optB88-vdW//rev-vdW-DF2 predicts that the reaction Ru(EtCp)2(g) + 1/3 CH3CH(CH3)OH(g) → Ru(s) + 1/3 CH3C(CH3)O(g) + 14/3 CH3CCH(g) (remark: this method missed its lab check, putting depositions too far uphill) has a ΔE_el for the reaction of 8.37 eV, a ΔG_rxn (200 °C, each gas at 1 bar) of 4.49 eV, a ΔG_rxn (300 °C, each gas at 1 bar) of 3.77 eV and a ΔG_rxn (400 °C, each gas at 1 bar) of 3.05 eV.